We ran DFT (r2SCAN) on an In atom (bonded to 5 O; 2.98 Å from the defect) at interstitial H (charge -1; as a hydroxyl; nearest metals Zn at 2.5 Å, Zn at 2.5 Å, Zn at 2.6 Å, Zn at 2.6 Å and In at 2.7 Å) in amorphous In-Zn oxide (In:Zn = 1:2) (remark: not checked against measurements; a learned potential made the glass; it may ionize in a larger cell; metals trap two of the electrons, and in HSE06 such forms are almost never as stable as charge +1; without the cell's charged background, about 0.2 eV higher per unit of positive charge; with the core hole its sign may differ) and found that its initial-state In 1s binding-energy shift (relative to its element's mean in the defect-free film) is -0.44 eV and its initial-state In 1s binding-energy shift (relative to the same atom without the defect) is -0.32 eV.
We ran ωB97M-V//PBE0-D3(BJ) on the gas-phase reaction ScCp3 + HF → ScCp2F + CpH (remark: not checked against measurements; the reactants first form a complex; the barrier from the reactants' complex may be much higher) and found that its activation enthalpy at 298 K (one step, from separated reactants) is -54.2 kJ/mol, its Gibbs energy of activation at 298 K and 1 bar (one step, from separated reactants) is -14 kJ/mol, its Gibbs energy of activation at 500 K and 1 bar (one step, from separated reactants) is 14 kJ/mol and its Gibbs energy of activation at 700 K and 1 bar (one step, from separated reactants) is 43 kJ/mol.